Ga2AgSrGe (Imm2) by r²SCAN → real relative permittivity (n² − k²) at 633 nm 6.4, imaginary part of the relative permittivity at 633 nm 21
Y4GaSiN (Cmcm) by r²SCAN → real relative permittivity (n² − k²) at 633 nm -0.09, imaginary part of the relative permittivity at 633 nm 15